{"formula": "scheelite-type zirconium germanate", "xc": "DD-r2SCANH with spin-orbit coupling", "minimum direct energy gap less the fundamental gap with the dielectric-dependent hybrid DD-r²SCANH [eV]": 0.16}
{"formula": "BiTiNbO6", "sg": "P1", "xc": "DD-r2SCANH with spin-orbit coupling", "minimum direct energy gap less the fundamental gap with the dielectric-dependent hybrid DD-r²SCANH [eV]": 0.21}